Calculated properties

NiMo (P4/mmm, tetragonal)
functional: PBEsol
min. optical phonon freq. at Γ (imag. as negative): 184.8 cm⁻¹

ordered PbSe0.5Te0.5 (R-3m, rhombohedral), +1% biaxial strain in the (0001) plane
functional: PBEsol
min. optical phonon freq. at Γ (imag. as negative): 39.47 cm⁻¹

MgHg2S3 (P3m1, trigonal)
functional: PBEsol
min. optical phonon freq. at Γ (imag. as negative): 24.06 cm⁻¹

zirconium disulfide, nanosheet, -1.5% biaxial strain in its plane
functional: SevenNet-l3i5 (machine-learned potential)
min. optical phonon freq. at Γ (imag. as negative): 168.3 cm⁻¹

RuCoCdAl (P4mm, tetragonal)
functional: MACE-MPA-0 (machine-learned potential)
min. optical phonon freq. at Γ (imag. as negative): 114.7 cm⁻¹

zinc-blende Si0.5Ge0.5, +2.4% biaxial strain in the (110) plane
functional: LDA
min. optical phonon freq. at Γ (imag. as negative): 393.8 cm⁻¹

ordered HgS0.5Se0.5 (P-4m2, tetragonal), +0.5% uniaxial strain along [001]
functional: PBE
min. optical phonon freq. at Γ (imag. as negative): 13.53 cm⁻¹

Ge3Si (P-4m2), +1.5% uniaxial strain along [100], other dimensions held
functional: PET-OMat-S (machine-learned potential)
min. optical phonon freq. at Γ (imag. as negative): 88.96 cm⁻¹

Hf2Ta3N5 (R-3m, rhombohedral)
functional: PET-OMat-S (machine-learned potential)
min. optical phonon freq. at Γ (imag. as negative): 73.43 cm⁻¹

InSbSe3 (R3m), on the lattice of BiSbSe3
functional: PET-OMAD-S+D3(BJ) (machine-learned potential)
min. optical phonon freq. at Γ (imag. as negative): 45.65 cm⁻¹

Zr3HfO8 (P-4m2), +2.25% biaxial strain in the (001) plane
functional: PBEsol
remark: doubtful
min. optical phonon freq. at Γ (imag. as negative): -58.53 cm⁻¹

Cd2AsCl (P3m1, trigonal), +2.4% biaxial strain in the (0001) plane
functional: PBE
min. optical phonon freq. at Γ (imag. as negative): 27.46 cm⁻¹

indium monosulfide, nanosheet, -0.75% uniaxial strain in its plane, at right angles to a shortest lattice vector
functional: PET-OMAD-S (machine-learned potential)
min. optical phonon freq. at Γ (imag. as negative): 31.62 cm⁻¹

tin dioxide (C2221, orthorhombic)
functional: PBE
min. optical phonon freq. at Γ (imag. as negative): -64.41 cm⁻¹
ε_∞ (isotropic average): 3.010
long-wavelength refractive index n_∞ averaged over polarisation directions: 1.735
lab value: SnO2 (rutile, P42/mnm): electronic permittivity = 3.92 (low temperature); SnO2 (tetragonal, P42/mnm): refractive index = 1.996 (at 589 nm)

Y2InN3 (P-3m1, trigonal), at 15 GPa
functional: r2SCAN
min. optical phonon freq. at Γ (imag. as negative): 118.8 cm⁻¹
ε_∞ (isotropic average): 7.818

ScAl3O6 (P-3m1, trigonal), -3% biaxial strain in the (0001) plane
functional: PBEsol
min. optical phonon freq. at Γ (imag. as negative): 137.3 cm⁻¹
ε_∞ (isotropic average): 3.658
long-wavelength refractive index n_∞ averaged over polarisation directions: 1.913
birefringence (n_e − n_o): -0.071

HfVN2 (P4/mmm, tetragonal)
functional: SevenNet-l3i5 (machine-learned potential)
min. optical phonon freq. at Γ (imag. as negative): 108.4 cm⁻¹

KNa2Cl3 (Immm, orthorhombic)
functional: LDA
min. optical phonon freq. at Γ (imag. as negative): 80.95 cm⁻¹

ordered Bi2Se0.75S0.25 (P3m1, trigonal)
functional: GFN1-xTB (tight binding)
remark: doubtful: it relaxed to a cell whose proportions differ from the given one's by over 8%
min. optical phonon freq. at Γ (imag. as negative): 29.55 cm⁻¹

boron antimonide, nanosheet
functional: PBEsol
min. optical phonon freq. at Γ (imag. as negative): 107.9 cm⁻¹

4H-zinc sulfide, +1.6% biaxial strain in the (0001) plane, other dimensions held
functional: PBEsol
min. optical phonon freq. at Γ (imag. as negative): 53.32 cm⁻¹

high cristobalite (silica), +1% biaxial strain in the (111) plane
functional: non-SCC DFTB (tight binding)
min. optical phonon freq. at Γ (imag. as negative): -83.44 cm⁻¹

CaF2-type nickel disilicide, -1% uniaxial strain along [110]
functional: PBEsol
min. optical phonon freq. at Γ (imag. as negative): 307.9 cm⁻¹

Tm4MgHgS8 (F-43m)
functional: MACE-MPA-0 (machine-learned potential)
min. optical phonon freq. at Γ (imag. as negative): 43.75 cm⁻¹